amorphous ternary oxide containing gallium and zinc in a mole ratio of 2 to 1, Ga atom (bonded to 4 O; 3.52 Å from the defect) at interstitial H (charge -1; as H on metal; nearest metals Ga at 1.6 Å, Ga at 2.5 Å, Zn at 2.6 Å, Ga at 2.9 Å and Ga at 3.1 Å) by DFT-r2SCAN (remark: such values missed their lab check; a learned potential made the glass; usually not the lowest form at this charge) => ⁷¹Ga QCC (C_Q) -18.6 MHz, electric field gradient asymmetry parameter 0.77
amorphous ternary oxide containing gallium and zinc in a mole ratio of 5 to 1, Ga atom (bonded to 5 O; 3.27 Å from the defect) at an O vacancy holding two H (charge 0; as two H on metals; the missing O was bonded to 3 Ga; nearest metals Ga at 1.9 Å, Ga at 2.1 Å, Ga at 2.6 Å, Ga at 3.0 Å and Ga at 3.4 Å) by HSE06 on r²SCAN geometries (remark: such values missed their lab check; a learned potential made the glass) => ⁷¹Ga QCC (C_Q) -17.4 MHz
amorphous ternary oxide containing indium and gallium in a mole ratio of 1 to 5, Ga atom (bonded to 4 O; 2.62 Å from the defect) at an O vacancy holding two H (charge 0; as two H on metals; the missing O was bonded to 3 Ga; nearest metals Ga at 1.9 Å, Ga at 2.0 Å, Ga at 2.1 Å, Ga at 3.7 Å and Ga at 3.9 Å) by LAK on r²SCAN geometries (remark: such values missed their lab check; a learned potential made the glass) => ⁷¹Ga QCC (C_Q) 23.2 MHz